Au self-diffusion along the Σ11 (113)[1-10] symmetric tilt grain boundary in fcc Au by GGA-PBEsol (remark: the same calculation in r2SCAN missed its lab check) => energy required to form an Au vacancy 0.60 eV, Au self-interstitial atom formation energy 2.19 eV